DFT results

Within HSE06, a C dangling bond with three Si back bonds near the interface of SiO2 on 4H-SiC{0001} polar faces (0.9 Å from the SiO2/4H-SiC(000-1) C-face interface (interface 2), on the 4H-SiC side) (remark: one site in one model; one charge is only metastable; this method failed its lab check) is found to have an ε(+1/0) − E_VBM, 4H-SiC of -0.10 eV.
The reaction N-H* + MoO2(acac)2 → N-MoO2(acac)* + Hacac (MoO2(acac)2 = bis(acetylacetonato)dioxomolybdenum) on amorphous Si3N4 with surface densities of 4.3 NH2 and 4.3 NH per nm² (in-plane cell area 2.33 nm²) was studied in r²SCAN+rVV10 (remark: its edge-sharing tetrahedra may be unusually reactive; one patch of a glass that a learned potential made; the slab has a lower form), where its length of the new Mo-N bond in the product equals 1.94 Å.
Within HISS, interstitial Na in alpha-quartz SiO2 (P3221) (net spin 1 μB at charge 0 and 0 μB at charge -1, in a metastable form at charge 0) (remark: one charge is never the lowest (negative U); such values missed their lab check) is found to have a vertical photoluminescence energy for electron capture at charge 0 of 0.20 eV, a vertical defect-to-conduction-band transition energy, initial charge -1 of 5.69 eV, a vertical emission energy for recombination of a valence band hole with the defect in charge state -1 of 3.28 eV and a Franck-Condon photoionization energy for hole release from charge 0 of 8.78 eV.
Within r²SCAN+rVV10, a surface Al atom (bonded to 3 N, and to O of the adsorbate; 0.1 Å below the adsorbate-free surface's top heavy atom) beside intact adsorbed H2O2 on bare AlN(10-10) (coverage 1.08 per nm²) (remark: at best metastable, as a reacted form is lower) is found to have a minimum Al–N bond length of 1.79 Å, an Al-N bond length (max) of 1.87 Å and an Al–O bond length to the adsorbate of 1.91 Å.